Calculated properties

[PBE] NiCo2Nb3Si3 [P3m1, #156]: crystal density = 6.553 g/cm^3, mean nearest-neighbour (NN) spacing = 2.392 Å, unit-cell parameter a = 3.941 Å, c = 10.16 Å, average Nb-site bond length (10 nearest neighbors) = 2.734 Å
[PBEsol] Hf3WO8 [P-4m2]: crystal density = 11.11 g/cm^3, unit-cell parameter a = 3.558 Å, c = 10.00 Å
[PBEsol] Cd2SSe [P3m1, #156]: crystal density = 5.307 g/cm^3, mean nearest-neighbour (NN) spacing = 2.548 Å, unit-cell parameter a = 4.204 Å, c = 6.866 Å, average Cd-site bond length (4 nearest neighbors) = 2.576 Å
[PBE] A15 SnV3 [Pm-3n, #223], +0.5% biaxial strain parallel to (001): crystal density = 7.349 g/cm^3, mean nearest-neighbour (NN) spacing = 2.538 Å, shortest V–X distance (X in the first shell) = 2.458 Å, d_max from V to its first coordination shell = 3.056 Å, strain perpendicular to the (001) plane = -0.634 %
[PBE] ZrCaAs2 [R-3m, #166]: crystal density = 5.039 g/cm^3, mean nearest-neighbour (NN) spacing = 2.808 Å, unit-cell parameter a = 3.961 Å, c = 20.46 Å, average As-site bond length (6 nearest neighbors) = 2.855 Å
[PBEsol] Mn3GaN (manganese gallium nitride) [Pm-3m, #221], +1.6% biaxial strain parallel to (001): crystal density = 7.791 g/cm^3, mean nearest-neighbour (NN) spacing = 2.026 Å, shortest N–X distance (X in the first shell) = 1.848 Å, d_max from N to its first coordination shell = 1.893 Å, strain perpendicular to the (001) plane = -0.792 %
[PBE] HfC (hafnium carbide) [P6_3/mmc, #194]: crystal density = 10.60 g/cm^3, mean nearest-neighbour (NN) spacing = 2.225 Å, unit-cell parameter a = 3.855 Å, c = 4.637 Å, average Hf-site bond length (4 nearest neighbors) = 2.249 Å [measured: HfC (Fm-3m): density 12.6 g/cm³ (theoretical density)]
[r2SCAN] Rb2SnI6 (rubidium hexaiodostannate) [Fm-3m, #225]: crystal density = 4.359 g/cm^3, mean nearest-neighbour (NN) spacing = 3.157 Å, unit-cell parameter a = 11.70 Å, average distance from the I site to its first coordination shell = 2.877 Å [measured: a = 11.6 Å (K2PtCl6 type)]